Calculated properties

We ran r2SCAN on MgCo₄B₄ in P4₂/nmc and found that its states at the Fermi level is 0.35 per eV per atom.
When Ti3MnRu4 in P4/mmm is calculated with r2SCAN, the mean Bader charge (Ti) is 1.45 e, the mean Bader charge (Mn) is 0.66 e and the mean Bader charge (Ru) is -1.25 e.